DFT results

Calculations on a free-standing (010) film of 2 cation layers cut from antipolar orthorhombic (Pbca) HfO2 (indexed on a 10.0 × 5.2 × 5.0 Å cell, bare) with HSE06 on r2SCAN+rVV10 geometries (remark: not checked against measurements) yield a total energy of the corresponding bulk phase relative to the bulk m-phase (P21/c) of 57.8 meV per cation. Calculations on an unsupported 6-cation-layer (001) slab cleaved from ferroelectric o-Hf$_{0.5}$Zr$_{0.5}$O$_{2}$ (Pca21) (polar axis along c, alternating Hf and Zr planes, clean surfaces labeled by the as-cut polarization) with one-shot HSE06 on r2SCAN+rVV10 orbitals and geometries (remark: not checked against measurements) yield a total energy of the corresponding bulk phase relative to the bulk m-phase (P21/c) of 66.7 meV per cation. With one-shot HSE06 on r2SCAN+rVV10 orbitals and geometries, we obtain for a free-standing (101) film of 8 cation layers cut from polar orthorhombic (Pca21) ZrO2 (polar axis c, 1×2 cell, with 3 × (OH⁻ added on the positive face and H⁺ added on the negative face) per 74 Å² cell) (remark: not checked against measurements) a total energy of the corresponding bulk phase relative to the bulk m-phase (P21/c) of 62.4 meV per cation.